Calculated properties

Compound	Symmetry	System	Method	Remark	Result	experiment
ordered RhAsTe0.5Se0.5	P2_1	-	AM05	-	me* 0.39 m_e	-
ordered ScHf0.75Zr0.25N2	R-3m	substitutional C impurity at the N site (next to 2 Hf, 3 Sc and 1 Zr), 1 in 16	HSE06	doubtful: it includes the strain energy of another functional's geometry	substitutional energy 1.7 eV	-
Zn7PtSr2	C222	substitutional Au impurity at the Zn site (site 4 of 5), 1 in 21	r2SCAN	-	cell length a 5.989 Å; lattice parameter b 6.124 Å; length of lattice vector c 10.82 Å; average nearest-neighbor distance at the 5-coordinate dopant site 2.652 Å; change in average atomic volume 0.528 %	-
SnPd2Sc2	P4/mbm	-	r2SCAN	-	V/N 19 Å3/atom	-
Mn2VZrHf2Si4	Cm	-	r2SCAN	-	electronic DOS in a window of about ±0.4 eV centered on the Fermi energy 0.665 states/eV per atom; Voigt–Reuss–Hill shear modulus 99.90 GPa; E_Hill 250.7 GPa; enthalpy of mixing ΔH_mix from the C2/m end members HfZrMnSi2 and HfVMnSi2 19.83 meV atom⁻¹; ν_VRH 0.255; longitudinal sound speed in the polycrystalline material 6.207 km s⁻¹	-
rhombohedral KO3I	R3m	(11-20) facet, 12.3 Å film	r2SCAN	-	ionisation energy 6.2 eV	-
AlCu2Sc3	P4/mmm	(101) facet, 6.1 Å film	WC	doubtful: it includes the strain energy of another functional's geometry	γ_surf 1.9 J/m²	-
AlNb4C3 MAX phase	-	substitutional Li impurity at the Al site, 12.5% Li	BEEF-vdW	-	electronic DOS in a window of about ±0.4 eV centered on the Fermi energy 0.276 states/eV per atom	-
GaPtBa2	R3m	(11-20) facet, 6.7 Å film	HSE06	-	computed E_gap 0.0 eV	-
Au6Ba2Ge3	P-62m	(10-10) facet, 6.8 Å film	r2SCAN	-	γ_surf 0.7 J/m²	-
ZrNbSi	Pnma	(010) surface, 7.2 Å film	MS-PBEl	-	work function 3.4 eV	-
Lu2CAt2	P-3m1	2D sheet, 3 layers	LDA	-	electronic DOS in a window of about ±0.2 eV centered on the Fermi energy 0.121 states/eV per atom	-
Cd2Ba2SeS3O16	P1	-	r2SCAN	doubtful	hole effective mass mh* harmonically averaged over directions 3.528 m_e	-
ScNi2Ge2	I4/mmm	(100) surface, 5.8 Å film	HSE06	-	electronic DOS in a window of about ±0.2 eV centered on the Fermi energy 0.382 states/eV per atom	-
ordered Si0.5Ge0.5	P1	neutral Ge vacancy (site 2 of 7), 28-atom cell, Ge-rich	r2SCAN	doubtful: a label or description may not fit the structure that was computed	E_form 3.4 eV	-
In7AgBa2	C222	substitutional Mg impurity at the In site (site 1 of 5), 1 in 21	r2SCAN	-	substitutional energy 0.2 eV	-
Ti3Zr3GeSi2	P31m	-	SCAN	-	electronic DOS in a window of about ±0.4 eV centered on the Fermi energy 0.716 states/eV per atom	-
Cs3H2F	Immm	-	HSE06	-	computed widest band gap in the vicinity of the Fermi level 3.833 eV; computed E_gap (HOMO-LUMO) 3.833 eV	-
Rh3Ta4	P6/mmm	neutral Ta-on-Rh antisite, 28-atom cell, Ta-rich	r2SCAN	-	E_form 0.3 eV	-
SnSi5C3Ge3	Pmm2	substitutional As impurity at the C site (site 1 of 3), 1 in 12	GFN1-xTB (tight binding)	-	electronic DOS in a window of about ±0.4 eV centered on the Fermi energy 0.106 states/eV per atom	-
Rb2LiRhBr6	P-3m1	(10-10) surface, 12.6 Å film	HSE06	-	computed E_gap 3.1 eV	-
CoCu2Ba2O2Se2	I4/mmm	-	r2SCAN	doubtful: the cells may be in different spin or electronic states, so their differences needn't come from the stated change	electronic DOS in a window of about ±0.4 eV centered on the Fermi energy 0.250 states/eV per atom; spin polarization near EF -53.14 %	-
PtTa	Pmma	(001) facet, 5.0 Å film	r2SCAN+SOC	-	electronic DOS in a window of about ±0.2 eV centered on the Fermi energy 0.949 states/eV per atom	-
Ga6Se5S	-	sheet	r2SCAN	doubtful	ionisation energy 6.1 eV	-
Mn7Fe	Fm-3m	neutral Fe vacancy, 32-atom cell	PBEsol	-	average outward movement of the atoms coordinating the defect site -0.043 Å; largest displacement of a host atom 0.043 Å	-
Li4NaNBr2	R-3m	(11-20) facet, 7.6 Å film	r2SCAN	-	γ_surf 0.3 J/m²	-
Mg2SiO4	I-42d	neutral O vacancy, 56-atom cell	HSE06	-	computed widest band gap in the vicinity of the Fermi level 4.322 eV; computed E_gap (HOMO-LUMO) 4.322 eV	undoped Mg2SiO4 (forsterite, Pnma): optical gap = 7.5 eV (single crystal, onset of absorption, possibly excitonic, band gap may be higher, optical transmission)
Pt2Si3	P6_3/mmc	substitutional Re impurity at the Si site (4-fold site), 1 in 18	rMS-RPBEl	-	electronic DOS in a window of about ±0.4 eV centered on the Fermi energy 0.339 states/eV per atom	-
MoTa2Si2C5	P3m1	neutral Si vacancy (site 2 of 2), 40-atom cell	MGGAC	-	electronic DOS in a window of about ±0.4 eV centered on the Fermi energy 0.406 states/eV per atom	-
Ni2SrGe	P6_3/mmc	neutral Ge-on-Ni antisite, 32-atom cell	r2SCAN	-	electronic DOS in a window of about ±0.4 eV centered on the Fermi energy 0.557 states/eV per atom	-
ordered CdS0.6Se0.4	Cm	(010) facet, 4.2 Å film	r2SCAN	-	ionisation energy 6.1 eV	-
SnAg4	I4/m	(110) facet, 13.8 Å film	HSE06	-	work function 3.8 eV	-